Crystal & Symmetry & System & Theory & Result \\
\hline
TaSiAs & P4/nmm & (001)-oriented surface, slab: large & r²SCAN & ΔE_H* (r2SCAN) -0.09 eV; ΔE_S* (r2SCAN) 0.20 eV; r2SCAN-calculated ΔΔE_ads(H − S) -0.30 eV \\
IrBi2 & Pa-3 & (100)-oriented surface & r²SCAN & ΔE_H* (r2SCAN) -0.22 eV; CO adsorption energy (r2SCAN) -1.37 eV; E_ads(H) − E_ads(CO) (r²SCAN) 1.15 eV \\
MoSb2S & P-1 & (001)-oriented surface, slab: large & r²SCAN & ΔE_H* (r2SCAN) -0.08 eV; OH adsorption energy (r2SCAN) -0.15 eV; E_ads(H) − E_ads(OH) (r²SCAN) 0.07 eV \\
Ni9Si2As & P-3m1 & (0001)-oriented surface, slab: large & r²SCAN & ΔE_H* (r2SCAN) -1.05 eV; OH adsorption energy (r2SCAN) -0.43 eV; E_ads(H) − E_ads(OH) (r²SCAN) -0.62 eV \\
YNiSn & Pnma & (101)-oriented surface & r²SCAN & ΔE_H* (r2SCAN) -0.99 eV; NH2 adsorption energy (r2SCAN) -1.34 eV; E_ads(H) − E_ads(NH2) (r²SCAN) 0.35 eV \\
NiPtZn3Si & F-43m & (100)-oriented surface, slab: large & r²SCAN & ΔE_H* (r2SCAN) -0.41 eV; ΔE_S* (r2SCAN) -1.61 eV; r2SCAN-calculated ΔΔE_ads(H − S) 1.21 eV \\
CrCo2Pt4 & C2/m & (001)-oriented surface, slab: large & r²SCAN & ΔE_H* (r2SCAN) -0.50 eV; ΔE_O* (r2SCAN) 0.99 eV; r2SCAN-calculated ΔΔE_ads(H − O) -1.48 eV \\
Ti2ZnBi & I4/mmm & (001)-oriented surface, slab: large & r²SCAN & ΔE_H* (r2SCAN) -0.75 eV \\
VFe5CoPd & P4/mmm & (001) surface, slab: large & r²SCAN & ΔE_H* (r2SCAN) -0.56 eV; ΔE_N* (r2SCAN) -1.52 eV; r2SCAN-calculated ΔΔE_ads(H − N) 0.96 eV \\
La-123 & Pmmm & (001)-oriented surface & r²SCAN & ΔE_H* (r2SCAN) -1.75 eV; CH3 adsorption energy (r2SCAN) -0.30 eV; E_ads(H) − E_ads(CH3) (r²SCAN) -1.45 eV \\
ordered Hf0.25Ti0.75N & I4/mmm & (100)-oriented surface & r²SCAN & ΔE_H* (r2SCAN) -0.37 eV; ΔE_S* (r2SCAN) -1.37 eV; r2SCAN-calculated ΔΔE_ads(H − S) 1.00 eV \\
Fe2NiRhSbAs7 & P1 & (010)-oriented surface, slab: large & r²SCAN & ΔE_H* (r2SCAN) -0.28 eV; ΔE_O* (r2SCAN) 0.57 eV; r2SCAN-calculated ΔΔE_ads(H − O) -0.85 eV \\
TiCo2Ni & P4/mmm & (111)-oriented surface, slab: large & r²SCAN & ΔE_H* (r2SCAN) -0.85 eV; ΔE_N* (r2SCAN) -1.12 eV; r2SCAN-calculated ΔΔE_ads(H − N) 0.27 eV \\
NiCuAu6In & P1 & (001)-oriented surface, slab: large & r²SCAN & ΔE_H* (r2SCAN) -0.11 eV; ΔE_O* (r2SCAN) 0.73 eV; r2SCAN-calculated ΔΔE_ads(H − O) -0.83 eV \\
Ta5Cr2C5 & I4/mmm & (001)-oriented surface, slab: large & r²SCAN & ΔE_H* (r2SCAN) -0.14 eV \\
Cu4Ir8Te15 & P3m1 & (0001)-oriented surface, slab: large & r²SCAN & ΔE_H* (r2SCAN) -0.30 eV; ΔE_S* (r2SCAN) -1.15 eV; r2SCAN-calculated ΔΔE_ads(H − S) 0.85 eV \\
Nb3Cu2Tl2 & P4/mmm & (100)-oriented surface, slab: large & r²SCAN & ΔE_H* (r2SCAN) -1.06 eV \\
Pd5Pb & R-3m & (0001)-oriented surface, slab: large & r²SCAN & ΔE_H* (r2SCAN) -0.57 eV; ΔE_S* (r2SCAN) -0.94 eV; r2SCAN-calculated ΔΔE_ads(H − S) 0.37 eV \\
HfNi10ZnGa8 & I4/m & (312) surface & r²SCAN & ΔE_H* (r2SCAN) -0.46 eV; CH3 adsorption energy (r2SCAN) 0.42 eV; E_ads(H) − E_ads(CH3) (r²SCAN) -0.88 eV \\
ordered Hf0.5Ti0.5C & P4/mmm & (110)-oriented surface, slab: large & r²SCAN & ΔE_H* (r2SCAN) -0.57 eV; OH adsorption energy (r2SCAN) -0.19 eV; E_ads(H) − E_ads(OH) (r²SCAN) -0.38 eV \\
Fe2CoNiAs8 & P-1 & (001)-oriented surface, slab: large & r²SCAN & ΔE_H* (r2SCAN) -0.22 eV; ΔE_O* (r2SCAN) 0.96 eV; r2SCAN-calculated ΔΔE_ads(H − O) -1.17 eV \\
TaPd24Cu2Zn10Al11 & P-3m1 & - & r²SCAN & ΔE_H* (r2SCAN) -0.45 eV; ΔE_N* (r2SCAN) -0.92 eV; r2SCAN-calculated ΔΔE_ads(H − N) 0.46 eV \\
Mo3GaSi5 & Fdd2 & (010)-oriented surface & r²SCAN & ΔE_H* (r2SCAN) -0.29 eV \\
Ni6ZnGa5 & P-6m2 & (0001)-oriented surface & r²SCAN & ΔE_H* (r2SCAN) -0.83 eV; ΔE_Cl* (r2SCAN) -1.45 eV; r2SCAN-calculated ΔΔE_ads(H − Cl) 0.62 eV \\